Computed values

Ta2MoAlN2 (P2_1/m), neutral Al-on-Ta antisite defect (site 2 of 2), calculated in a cell of 24 atoms / vdW-DF3-opt1 / density of states within about 0.4 eV of the Fermi level 0.263 states/eV per atom
Rb2MnI6 (Fm-3m) / r2SCAN / largest spin moment on one atom 3.696 μB
(001)-oriented orthorhombic bismuth manganite surface, film thickness 8.1 Å / r2SCAN / surface energy 0.71 J/m²
ordered ZnSe0.5Te0.5 (R3m), neutral missing Te atom (site 1 of 4), calculated in a cell of 48 atoms / r2SCAN / mean outward shift of the defect site's first shell of neighbours -0.332 Å / largest shift of a host atom 1.343 Å
CsAuClF2 (C2/m) / PBEsol+D3(BJ) (remark: doubtful) / hole mass (harmonic mean over directions) 3.369 m_e
ordered InTe0.125S0.25Se0.625 (Pm) / rVV10 (remark: without LO-TO splitting) / highest zone-center phonon 266 cm⁻¹
VFe2Pt3 (P4/mmm) / PBEsol / density of states within about 0.4 eV of the Fermi level 0.824 states/eV per atom / spin polarisation near the Fermi level -15.80 % / largest spin moment on one atom 2.822 μB
CaMgAl (P-62m), Cd substituting for Al (next to 6 Ca and 3 Mg), 1 in 9 / HSE06 (remark: doubtful) / substitution energy 0.01 eV
Co6ZnCd2Si3 (Cmmm) / SevenNet-0 (machine-learned potential) / shear modulus (Hill average) 57.98 GPa / Young's modulus (Hill average) 158.1 GPa / highest zone-centre vibration of the computed cell 399.6 cm⁻¹ / energy of mixing from Co2ZnSi and Co2CdSi in the P4/mmm structure 14.48 meV/atom / Poisson's ratio (Hill average) 0.364 / longitudinal speed of sound in a polycrystal 5.806 km/s
(101)-oriented TaV4Mo5 surface (P4/mmm), film thickness 9.0 Å / LDA / density of states within about 0.2 eV of the Fermi level 0.948 states/eV per atom
Cs2NaTiF6 (Fm-3m), (110) surface, 12.3 Å film / LDA / largest spin moment on one atom 0.930 μB
CuSnBi (F-43m), Al dopant on a Sn site, 1/8 substitution / r2SCAN / lattice constant a 6.595 Å / mean distance from the doped site to its 4 nearest neighbours 2.709 Å / change in volume per atom -1.465 %
Fe3Si (Fm-3m), Zn substituting for Fe (next to 4 Fe and 4 Si), 1 in 24 / MACE-MPA-0 (machine-learned potential) / substitution energy 1.01 eV
Mg6NiO8 (Fm-3m) / DD-r²SCANH / calculated widest gap near the Fermi level 4.376 eV / calculated gap between filled and empty levels 4.376 eV
Hf3PtSe8 (P-3m1), neutral missing Se atom (site 4 of 4), relative to the pure elements, supercell of 36 atoms / BEEF-vdW (remark: doubtful: it includes the strain energy of another functional's geometry) / formation energy 3.48 eV
(10-10)-oriented Mg3Ir2RhGa3 surface (P-62m), film thickness 12.6 Å / r2SCAN / mean distance to the nearest neighbour 2.580 Å / distance between the film's outermost nuclei 11.19 Å / shortest distance between two atoms 2.471 Å